DFT results

With DFT (PBEsol), we obtain for titanium nitride [P63/mmc, hexagonal] an electronic density of states near the Fermi level (within about 0.4 eV) of 0.365 states/eV per atom.
Calculations on the (11-20) surface of 2H-CuGaO2 [P63/mmc] (6.0 Å film) with DFT (PBE) yield an ionization potential (IP) of 4.98 eV.
With DFT (PBE), we obtain for the (111) surface of L12 MnZn3 [Pm-3m, cubic] (film thickness 8.8 Å) (remark: not the ground state) a ⟨d_NN⟩ of 2.670 Å, a separation of the film's two opposite outermost atomic planes of 6.867 Å and a minimum distance between any two atoms of 2.652 Å.
Calculations on a neutral oxygen interstitial in Ge2Si [Pm, monoclinic] (24-atom cell, Si-rich growth conditions) with SevenNet-l3i5 (machine-learned potential) yield a formation enthalpy of -2.25 eV.
With rev-vdW-DF2, we obtain for ordered NiPS1.5Te1.5 [Cm, monoclinic] a mean interlayer distance of 6.329 Å.
Calculations on a neutral bismuth antisite on the thallium site in Bi2Tl [P6/mmm, hexagonal] (36-atom cell, Bi-rich growth conditions) with DFT (PBE) yield a formation enthalpy of 0.60 eV.
When bulk Bi (R-3m) is measured, the smallest direct gap is 0.01 eV (semimetal, gap at L point, approximate). Calculations on the (0001) surface of rhombohedral Bi [R-3m] (3.9 Å film) with DFT (PBE) yield a calculated band-gap energy of 0.42 eV.
Calculations on a free-standing 2D crystal of ordered SnSe0.5Te0.5 [C2/m, monoclinic] (2-layer slab) with HSE06@PBE yield a calculated minimum direct band gap of 1.045 eV.
With PBE+rVV10L, we obtain for the (010) surface of calcium orthostannate [Pbam, orthorhombic] (film thickness 9.7 Å) an EA of 2.51 eV.
Calculations on Bi2ClO4PSb2 [Cm, monoclinic] with MACE-MPA-0 (machine-learned potential) (remark: doubtful: the cell and its end members may not have kept one structure) yield an E_mix (ref. Bi4PO4Cl and Sb4PO4Cl, both C2/m) of -18.82 meV atom⁻¹.
With r2SCAN meta-GGA, we obtain for ordered GaAl0.5In0.5O3 [R3, rhombohedral] an electron effective mass of 0.28 mₑ.
With SevenNet-l3i5 (machine-learned potential), we obtain for substitutional aluminum on the zinc site in copper zinc silicon selenide [I-4, tetragonal] (on 1 of 4 sublattice sites) a substitutional energy of -0.15 eV.